First-principles data

According to r2SCAN+rVV10, hexagonal RbTi₃Te₅ (P6/mmm) has a surface energy for the energetically favored orientation and termination of 0.17 J m⁻².

At the r2SCAN+rVV10 level, Nb2CS MAX phase (P63/mmc) shows a surface energy for the energetically favored orientation and termination of 0.69 J m⁻² and a work function ϕ of the energetically favoured termination of the easiest-to-form crystal face of 5.80 eV.

According to r2SCAN+rVV10, manganese titanate-I has a surface energy for the energetically favored orientation and termination of 1.13 J m⁻².

According to r2SCAN, Ti3Re2Ag (P4/mmm) has a surface energy for the energetically favored orientation and termination of 1.00 J m⁻² and a work function ϕ of the energetically favoured termination of the easiest-to-form crystal face of 3.97 eV.